First-principles data

tetragonal SrTiO3 (I4/mcm), Hg substituting for Ti (Hg_Ti), charge state -2; r²SCAN (remark: such values missed their lab check); initial-state O 1s binding-energy shift from the perfect crystal (mean over 6 atoms 2.2 Å from the defect's centre) -0.06 eV
hexagonal TaN (P-6m2), interstitial Cl diffusion, stable configuration: substitutional Cl on the N sublattice plus the ejected N atom; r²SCAN (remark: not checked against measurements; the small cell strains the interstitial, raising its energy; the small cell strains the saddle, raising its energy; a lower path may have been missed; reaching this path from the most stable site may cost more); migration barrier for diffusion in three dimensions (without zero-point energy) 4.60 eV; migration barrier for diffusion in three dimensions (with zero-point energy) 4.58 eV
biaxially strained (+1.5%) clean Si(001)-(2×1), reaction Pb (adatom) + Si (top layer) → Pb (top layer) + Si (adatom) (an adatom's exchange into the top layer), surface cell area 2.44 nm²; transition-state theory on HSE06-D3(BJ)//r2SCAN+rVV10 (remark: not checked against measurements; a bare dimer is flat rather than buckled in some state; a structure isn't fully relaxed; its electronic state is in doubt; on this stretched face a flat dimer may be lower); log10 of the rate constant of crossing the barrier in s⁻¹ (400 °C) -1.2; log10 of the rate constant of crossing the barrier in s⁻¹ (600 °C) 2.1; log10 of the rate constant of crossing the barrier in s⁻¹ (800 °C) 4.2; log10 of the rate constant of crossing the barrier in s⁻¹ (1000 °C) 5.6
w-AlN, vacancy-Zn pair (V_N–Zn_Al), charge +1, spin 1/2, about Cs symmetry, nucleus: Al with 4 N at 1.87 to 1.92 Å, 2.99 Å from the atom with the most spin, mean of 2 alike; DD-PBE0 on HSE06 geometries (remark: the sign means little, as η is near 1); quadrupole coupling eQVzz/h of ²⁷Al -3.17 MHz
reaction Rh(C2H4)2(acac)* → Rh(C2H4)2* + acac* on Rh(111) precovered with 10.2 H per nm², 1.57 nm² cell, acac: acetylacetonate; rev-vdW-DF2 (remark: this method missed its lab check on clean surfaces' barriers); activation barrier from the adsorbed reactant 0.50 eV; energy of the transition state less that on the clean surface, both relative to the gas 0.40 eV
single manganese atom on the (110) face of iridium; r2SCAN+rVV10 (remark: this method missed its lab check on barriers; the program warned about an electronic state; the slab's magnetism may be an artefact); hopping diffusion barrier in the easiest direction 0.434 eV
silylated α-cristobalite SiO2(101) (OSiMe3 coverage 2.4 nm⁻², OH coverage 2.4 nm⁻²), band of the antisymmetric C-H stretch of CH3 bonded to Si (4 modes per cell) at the reacting site before the step O-H* + SiMe3(NMe2) → O-SiMe3* + HNMe2, 1.6 nm² supercell; r2SCAN+rVV10 (remark: such values missed their lab check in r2SCAN+rVV10; one of several forms of this termination); harmonic wavenumber of the band's lowest mode 3079 cm-1; harmonic wavenumber of the band's highest mode 3121 cm-1; harmonic wavenumber (as seen by a field normal to the surface) 3086 cm-1; harmonic wavenumber (as seen by a field parallel to the surface) 3112 cm-1
reaction Ni(acac)2* + H* → Ni(acac)* + Hacac* on Ni/Si-terminated NiSi(111) precovered with 2.6 H per nm², 1.54 nm² cell, Hacac: acetylacetone (enol), acac: acetylacetonate; r2SCAN+rVV10//rev-vdW-DF2 (remark: the same calculation in rev-vdW-DF2 missed its lab check on clean surfaces' barriers; the layer rearranges into a higher form than its reference, and a lower one may exist; the barrier may be far too high, as the path may not begin at the reactant's lowest pose; only an estimate, as no saddle converged); activation barrier from the separately adsorbed reactants 1.71 eV
HfO2 with the monoclinic P21/c structure, Be acceptors on 3.12% of the cation sublattice, O-site vacancies (1.56%) providing charge compensation, epitaxially strained to the (001) plane of the polar phase at -2% biaxial strain, in its own lowest-energy orientation, single Hf31BeO63 SQS; LDA (remark: not checked against measurements); energy relative to the polar Pca21 film -56.8 meV per formula unit
hexagonal Ru (P63/mmc), cleavage fracture on a (0001) plane decorated with In_Ru substitutional defects, indium sheet concentration 3.95/nm², equivalent to 1 in every 4 primitive planar cells, neutral supercell, split at an interlayer distance of 2.13 Å; r²SCAN (remark: r2SCAN probably overstates the clean faces' magnetism); rigid separation energy (at a rigid opening of 0.25 Å) 0.399 J/m²; rigid separation energy (at a rigid opening of 0.45 Å) 0.995 J/m²; rigid separation energy (at a rigid opening of 0.54 Å) 1.284 J/m²; rigid separation energy (at a rigid opening of 0.65 Å) 1.637 J/m²; rigid separation energy (at a rigid opening of 0.9 Å) 2.382 J/m²; rigid separation energy (at a rigid opening of 1.4 Å) 3.489 J/m²
InAs (F-43m) at a substitutional Ca doping level of 2.8×10²⁰ cm⁻³ (In-site dopant fraction x = 1.56%), neutral dopants in a periodic supercell, lattice constants fixed at the undoped r2SCAN+rVV10 values, without SOC; r²SCAN (remark: the same calculation in HSE06 missed its lab check); rise of the absorption edge (undoped host with as many holes in rigid bands) 0.247 eV; optical effective mass (undoped host with as many holes in rigid bands) 0.468 m_e; unscreened plasma energy (undoped host with as many holes in rigid bands) 0.904 eV
an O vacancy with added S near the interface of amorphous Al2O3 on amorphous InGaZnO4, 0.6 Å into the amorphous Al2O3 from interface 1; HISS (remark: one site in one model; a metastable level in HSE06; the passivant doesn't stay bonded at the defect; includes a wider rearrangement of the stack; an unsure charge correction; its depth differs with its charge; the same calculation in HSE06 missed its lab check); transition level above valence band of amorphous InGaZnO4 (+6/+5) 2.43 eV
Co (Fm-3m), free-standing 0.87 nm diameter [110] nanowire, 14 atoms per repeat, 300 K, current along the wire; RPBE on rescaled PBEsol geometries (remark: not checked against measurements; a lower magnetic state may have been missed); ballistic conductance 10.6 G₀; ballistic conductance per cross-sectional area 1.31 ×10¹⁵ S/m²; ratio to the bulk's ballistic conductance per area 0.824; ratio to the bulk's conductivity (at the same constant relaxation time) 0.958; share of the ballistic conductance in the majority spin channel 47 %
V_N–2H complex near the interface of Si3N4 on the polar GaN faces, 1.4 Å into amorphous Si3N4 from interface 2 (N face, (000-1), of GaN); HISS (remark: one site in one model; the passivant doesn't stay bonded at the defect; the same calculation in HSE06 missed its lab check); transition level above valence band of GaN (+3/+1) 1.98 eV
single O vacancy near where noncrystalline Al2O3 meets the (001) face of SnO, 2.8 Å deep in SnO, measured from interface 2, 4-fold coordinated by Sn; r2SCAN+rVV10 (remark: one site in one model; not converged with the cell's size; the same calculation in HSE06 missed its lab check); effective correlation energy U (charge +1) 0.23 eV
a-In–Ga–Zn–O with cation ratio In:Ga:Zn = 1:2:1, random atom, defect-free; HSE06 ΔSCF on r2SCAN geometries (remark: not checked against measurements; a learned potential made the glass); core-level O 1s binding-energy shift (relative to its element's mean in the defect-free film, mean over 64 sites) 0.01 eV; core-level O 1s binding-energy shift (relative to its element's mean in the defect-free film, lowest of 64 sites) -0.86 eV; core-level O 1s binding-energy shift (relative to its element's mean in the defect-free film, highest of 64 sites) 0.96 eV; scatter (1σ) of the core-level O 1s binding-energy shift (over 64 sites) 0.44 eV; core-level O 1s binding-energy shift (relative to its element's mean in the defect-free film, mean over the 6 sites where it's bonded to 2 Ga and 1 Zn) 0.21 eV; core-level O 1s binding-energy shift (relative to its element's mean in the defect-free film, mean over the 3 sites where it's bonded to 3 Ga) 0.55 eV
adsorbed Si2H6 → adsorbed SiH3SiH2 + adsorbed H on Co/Si-terminated CoSi(100) bearing 0.6 iPr-dad ligands per nm², 1.56 nm² cell, iPr-dad: 1,4-diisopropyl-1,4-diazabutadiene; RPBE//rev-vdW-DF2 (remark: it may split as it lands); activation barrier from the adsorbed reactant 0.32 eV
sinoite (Si2N2O), Cr substituting for Si (Cr_Si), spin-polarized, total moment 3 μB at charge state -1 and 4 μB at charge state -2; HSE06 (remark: such energies were too low in their lab check); vertical emission energy if radiative (electron capture at charge -1) 0.58 eV; vertical photoionization energy (electron release from charge -2) 2.54 eV; vertical emission energy if radiative (hole capture at charge -2) 4.05 eV; vertical photoionization energy (hole release from charge -1) 6.02 eV
rhombohedral BaTiO3 (R3m), Zr on Ba's site, with the pure elements as reservoirs; r2SCAN with HSE06 band edges (remark: not checked against measurements); formation energy with Fermi level in mid gap -1.11 eV; most stable charge with Fermi level in mid gap 2 e
zinc-blende GaP (F-43m), Ba substituting for Ga (Ba_Ga); DD-RSH-CAM (remark: this method missed its lab check); highest stable charge 1 e; lowest stable charge -1 e
corundum (Al2O3), Pb substituting for Al (Pb_Al), charge 0, spin 1/2, about C3 symmetry, nucleus: Al with 6 O at 1.83 to 2.01 Å, 3.37 Å from the atom with the most spin, mean of 3 alike; PBEsol on HSE06 geometries; quadrupole coupling eQVzz/h of ²⁷Al -5.99 MHz; net spin on the atom (in its Voronoi cell) 0.000 electrons
clean rutile TiO2(110), C atom (in C2H3O2; bonded to 3 H and C) of reacted acetic acid (split into C2H3O2 (on Ti) and H (on O)), adsorption density 0.87 nm⁻²; r2SCAN+rVV10 (remark: other products may be lower); bond length C-H 1.09 Å; bond length C-C 1.49 Å; height above the adsorbate-free surface's top heavy atom 2.8 Å
pristine MgO(100), ordered monolayer of the amine C10H6F17N (R-NH2 → RNH2*, R = 1H,1H,2H,2H-perfluorodecyl), molecular coverage 2.84 nm⁻², 1 per periodic cell; rev-vdW-DF2 (remark: this kind of calculation missed its lab check; such changes were mostly too negative); change in work function on coating (the step in the vacuum level, with no band bending) -0.52 eV
bare monoclinic-phase HfO2 (001) substrate, Al atom (in AlCl2; bonded to 2 Cl, and to 2 O of the surface) of reacted AlCl3 (split into AlCl2 (on Hf and O) and Cl (on Hf)), adsorption density 0.95 nm⁻²; HSE06 ΔSCF on r2SCAN+rVV10 geometries (remark: its lab check passed, but had no case like this; the surface is metastable, as it has a lower form; its calibration, in a metal, may not carry over; other products may be lower); core-level Al 2p3/2 binding energy (from the vacuum level of the adsorbate-free surface, calibrated to one measured line) 79.41 eV
CH3 adsorbate on the Si termination of NiSi2(111) with an existing CO adlayer (7.8 CO nm⁻²), 1.15 nm² surface supercell; rev-vdW-DF2 (remark: the surface itself rearranges; the layer rearranges into a lower form than its reference; the layer has a lower arrangement that the search missed; the layer is metastable); net Bader charge on the adsorbate -0.59 e; work function change on adsorption -0.09 eV; highest harmonic wavenumber of the adsorbate 3031 cm-1
a-In–Ga–Zn–O with cation ratio In:Ga:Zn = 4:1:1, Zn atom (bonded to 4 O; 3.80 Å from the defect) at an O vacancy with one H 3.2 Å away (charge -1; as H on metal; the missing O was bonded to 2 In, 1 Ga and 1 Zn; the metals nearest to the vacant site are Ga at 1.5 Å, In at 1.9 Å, In at 2.1 Å, Ga at 3.7 Å and In at 3.8 Å); r²SCAN (remark: such values missed their lab check; a learned potential made the glass; it may ionize in a larger cell; metals trap two of the electrons, and in HSE06 such forms are almost never as stable as charge +1; includes a lasting rearrangement of the glass); quadrupole coupling C_Q of ⁶⁷Zn 18.5 MHz; field-gradient asymmetry η 0.50
amorphous indium-zinc oxide (2:1 In:Zn), In atom (bonded to 5 O at 2.07 to 2.23 Å), quenched sample no. 7, free of defects; HSE06 on r2SCAN geometries (remark: such values missed their lab check, which had only other elements; a learned potential made the glass; the sign means little, as η is near 1); quadrupole coupling C_Q of ¹¹⁵In 241 MHz
substitutional Cl on the O site in amorphous In-Zn-O (In:Zn = 1:1), mean across sites; HSE06 (remark: a learned potential made the glass; not checked against measurements; the sites that gave a value needn't be typical; some of the neutral vacancies are shallow in r2SCAN, and may ionise in a larger cell); Fermi level, counted upwards from the conduction band minimum, at which the ion takes two electrons and parts into a neutral O vacancy and a distant ion (charge +1) 0.76 eV
oxygen interstitial (O_i) in the vicinity of the Al2O3–4H-SiC(0001) interface, 0.4 Å into the amorphous Al2O3 from interface 2, the C face, (000-1), of 4H-SiC against Al2O3, bonded to 1 C + 2 Si at charge +2, bonded to 1 Al + 1 C at charge -2; HISS (remark: one site in one model; a metastable level in HSE06; its depth differs with its charge; the same calculation in HSE06 missed its lab check); transition level above valence band of 4H-SiC (+2/+1) 1.17 eV
Au on Si's site near the interface of pseudomorphic Si0.75Ge0.25 on Si(001), 2.1 Å into the Si0.75Ge0.25 from interface 1, at a site bonded to 4 Si; r²SCAN (remark: one site in one model; one charge is only metastable); transition level above valence band of Si0.75Ge0.25 (+1/0) -0.04 eV; transition level above valence band of Si0.75Ge0.25 (-1/-2) 0.69 eV
a-In–Ga–Zn–O with cation ratio In:Ga:Zn = 3:2:1, O atom (bonded to 1 In and 2 Ga; 3.80 Å from the defect) at an O vacancy (charge 0; the missing O was bonded to 2 In, 1 Ga and 1 Zn; nearest metals In at 1.7 Å, Ga at 1.8 Å, Zn at 2.2 Å, In at 2.4 Å and In at 3.4 Å); r²SCAN (remark: not checked against measurements; a learned potential made the glass; with the core hole its sign may differ); initial-state O 1s binding-energy shift (relative to its element's mean in the defect-free film) -0.15 eV; initial-state O 1s binding-energy shift (relative to the same atom without the defect) 0.03 eV
wurtzite GaN (P63mc), Pt on Ga's site, charge -1, 2 unpaired electrons, no free-carrier scattering, averaged over directions; HSE06 (partly with r2SCAN force constants) + T-matrix and Boltzmann transport (remark: the same calculation in r2SCAN missed its lab check on dopants that give free carriers; the defect's scattering is probably a little low; leaves out scattering by the defect's spin or reorientation); threshold defect concentration (lowering the lattice thermal conductivity at 300 K by 10%) 9e+17 cm⁻³; threshold defect concentration (lowering the lattice thermal conductivity at 300 K by 50%) 2.5e+19 cm⁻³